First-principles data

1. Ca2LaInSe2S2 (space group P2/m): r²SCAN formation energy -1.91 eV atom⁻¹
2. Zn7S5Te2 (space group Cm): GGA-PBEsol formation energy -0.66 eV atom⁻¹
3. ZrIrCoZn (space group F-43m): HSE (remark: doubtful: it includes the strain energy of another functional's geometry) formation energy -0.47 eV atom⁻¹
4. Tl3Cs2Cl5 (space group C2/m): r²SCAN formation energy -1.59 eV atom⁻¹